Computed values

an O vacancy near the interface of amorphous Al2O3 on bixbyite In2O3(001) (0.1 Å into the bixbyite In2O3 from interface 2, at a site bonded to 1 Al + 2 In) was studied in HISS (remark: one site in one model; a metastable level in HSE06; the same calculation in HSE06 missed its lab check), where its EV-referenced ε(+1/0) of bixbyite In2O3 equals 2.93 eV.